First-principles data

Task: estimate the LAK on r2SCAN geometries result for an O atom (bonded to 2 In and 2 Zn; 3.67 Å from the defect) at interstitial H (charge -1; as H on metal; nearest metals Zn at 1.7 Å, In at 1.8 Å, Zn at 2.8 Å, In at 2.8 Å and Ga at 2.9 Å) in am-InGaZnO4 (remark: such values missed their lab check; a learned potential made the glass; usually not the lowest form at this charge).
Answer: quadrupole coupling C_Q of ¹⁷O -2.94 MHz